Computed values

gaseous SiH(OEt), name: ethoxohydridosilicon by G0W0@ωB97X-D3(BJ)//ωB97X-D3(BJ) (remark: not checked against measurements) -> binding energy of occupied level 9, counted from the highest, with levels of like energy grouped 21.0 eV, binding energy of occupied level 10, counted from the highest, with levels of like energy grouped 24.6 eV, binding energy of occupied level 11, counted from the highest, with levels of like energy grouped 31.4 eV